Calculated properties

## Li-Ag-Cu compound Li$_{5}$AgCu$_{4}$ (Cmmm, #65), uniaxial [100] strain of -2.25%
HSE12 results
remark: doubtful
strain energy E$_{s}$: 1.642 meV atom⁻¹

## magnesium iron fluoride MgFeF$_{6}$ (R-3, #148)
SOGGA11 results
remark: doubtful
E$_{form}$: -2.32 eV/atom